First-principles data

According to MS1, phosphorus replacing selenium (P_{Se}) in tetragonal Cu2CdGeSe4 (substitution level 1/16) has a calculated gap between filled and empty levels of 0.000 eV.
At the HSE level, a neutral titanium interstitial (Ti_{i}) in tetragonal MgZr2Ti [No. 123] (vs. pure elements, 36 atoms/cell) (remark: doubtful: it includes the strain energy of another functional's geometry) shows a formation energy of 2.12 eV.
According to HSE, tetragonal Ga6AlAs7 [No. 119] has a calculated widest gap near the Fermi level of 1.460 eV and a calculated gap between filled and empty levels of 1.460 eV.
At the HSE level, a (110)-oriented slab of CaScZnGa (approx. thickness 7 Å, Ba instead of the outermost Ca) shows a work function of 2.40 eV.
At the HSE level, bromine replacing iodine (Br_{I}) in a sheet of AcPtI (dopant: Br, 5.56%) (remark: doubtful: the step to a band edge, which was taken from another method's bands, may not hold here) shows an ionization energy of 5.00 eV.
According to PBEsol+SOC, orthorhombic GdSeO3Cl [No. 62] has a largest spin moment on one atom of 6.742 μB and a largest orbital moment on one atom, in size of 0.018 μB.
At the HSE level, monoclinic Sc3In2GaN6 [No. 6] shows a calculated widest gap near the Fermi level of 2.001 eV and a calculated gap between filled and empty levels of 2.001 eV.
At the DD-RSH-CAM level, Bi substituting for Ge (4-fold site) in SnGe2Si3N8 [R3m] (1 in 4) shows a calculated gap between filled and empty levels of 0.440 eV, a net spin moment of the cell of 1 μB and a largest spin moment on one atom of 0.338 μB.